Q: What does hybrid DFT (HSE06) give for the (100) surface plane of potassium auride oxide (K<sub>3</sub>AuO) (Pm-3m) (top layer a half-occupied layer of KAu, then K<sub>2</sub>O, from the bulk band edges)?
A: The ionization energy is 3.19 eV.

Q: What does r2SCAN+rVV10 give for the (001) surface plane of bismuth ruthenium oxide (BiRuO<sub>5</sub>) (P1) (top layer O, then 2 O, from the bulk band edges)?
A: The ionization energy is 6.98 eV.

Task: estimate the r2SCAN+rVV10 result for the (110) surface plane of magnesium mercury selenide (MgHg<sub>3</sub>Se<sub>4</sub>) (P-43m) (top layer Hg<sub>2</sub>Se<sub>2</sub>, then MgHgSe<sub>2</sub>, from the bulk band edges).
Answer: ionization energy 5.87 eV

Q: What does DFT (r2SCAN) give for a 4H-zinc sulfide(10-10) slab (top layer a half-occupied layer of Zn<sub>2</sub>S<sub>2</sub>, then ZnS, from the bulk band edges)?
A: The ionization energy is 6.42 eV.
In experiments on ZnS (phase not stated), the ionisation energy is 7.5 eV.

Q: What does r2SCAN+rVV10 give for the (100) surface plane of tellurium tetrafluoride (TeF<sub>4</sub>) (P2<sub>1</sub>2<sub>1</sub>2<sub>1</sub>) (top layer F, then F (out of TeF), F, Te (out of TeF), F and F, from the bulk band edges)?
A: The ionization energy is 9.20 eV.

Q: What does r2SCAN+rVV10 give for a Cd<sub>4</sub>S<sub>2</sub>SeTe(110) slab (I-42m) (top layer Cd<sub>2</sub>TeSe, then Cd, from the bulk band edges)?
A: The ionization energy is 6.03 eV.

Q: What does r2SCAN+U give for the (103) surface plane of cesium barium chromium fluoride (CsBa<sub>2</sub>Cr<sub>2</sub>F<sub>11</sub>) (I4/mmm) (top layer a half-occupied layer of F, then 2 F, from the bulk band edges)?
A: The ionization energy is 6.48 eV.

Q: What does r2SCAN+rVV10 give for the (100) surface plane of strontium gallium phosphide (Sr<sub>3</sub>GaP<sub>3</sub>) (Cmce) (top layer 2 Sr, then 2 P, from the bulk band edges)?
A: The ionization energy is 3.47 eV.